First-principles data

With r2SCAN+SOC, we obtain for BaCrS<sub>3</sub> (P6<sub>3</sub>/mmc) a MAE density of 0.15 MJ/m³ and a magnetic anisotropy energy (MAE) of 0.10 meV per magnetic atom. With HSE06, we obtain for Rb<sub>3</sub>Ce<sub>3</sub>YS<sub>8</sub> (R-3m) a size of the largest magnetic moment inside any cerium atomic sphere of 0.99 μ_B. Calculations on VNiRhIr (Pmmm) with r2SCAN+SOC yield an orbital magnetic moment of rhodium with spins along the a axis of 0.030 μ_B and an orbital magnetic moment of iridium with spins along the a axis of 0.035 μ_B. With r2SCAN, we obtain for MgAuZnGa (R3m) an electric field gradient V<sub>zz</sub> at Au of 20.1 ×10²¹ V/m² and an electric field gradient asymmetry η at the gold nucleus of 0.00. Calculations on K<sub>3</sub>V<sub>2</sub>Cl<sub>9</sub> (P6<sub>3</sub>/mmc) with r2SCAN+SOC yield a MAE density of -0.15 MJ/m³ and a magnetic anisotropy energy (MAE) of -0.16 meV per magnetic atom. Calculations on K<sub>3</sub>Ce<sub>3</sub>MgS<sub>8</sub> (R-3m) with HSE06 yield a calculated band gap of 1.13 eV. With r2SCAN+SOC, we obtain for Na<sub>2</sub>Fe(SO<sub>4</sub>)F<sub>3</sub> (P2<sub>1</sub>/m) a Fe orbital moment for magnetization along [−0.53 0 1] of 0.013 μ_B and a Fe orbital moment for magnetization along [1 0 0.55] of 0.013 μ_B. With r2SCAN, we obtain for BaNi<sub>2</sub>Ir (R3m) a daylight transmittance of a 10 nm film of 26 %. Calculations on a Fe(110) contact to ML BiOI with r2SCAN+rVV10 with HSE06 band edges (remark: this method failed a lab check: a barrier's change between two contacts, against spectra) yield an n-SBH of -0.684 eV. Calculations on W on the Sb site in Mg<sub>2</sub>GaSbN<sub>4</sub> (Pmn2<sub>1</sub>) (Δμ from equilibrium with the host's decomposition products) with r2SCAN with HSE06 band edges (remark: further charges may be stable) yield a defect formation energy at the valence band maximum (q = +1) of -0.87 eV and a defect formation energy at the valence band maximum (q = 0) of 1.73 eV. Calculations on Rh<sub>6</sub>AuZn<sub>5</sub> (Immm) with r2SCAN yield an electric field gradient V<sub>zz</sub> at Au of -5.00 ×10²¹ V/m², an electric field gradient asymmetry η at the gold nucleus of 0.17, an absolute value of the nuclear quadrupole coupling constant of gold of 66.2 MHz and a max. NQR freq. (Au) of 33.2 MHz. With r2SCAN+SOC, we obtain for YCrO3 (R-3c) a MAE density of 0.16 MJ/m³ and a magnetic anisotropy energy (MAE) of 0.054 meV per magnetic atom.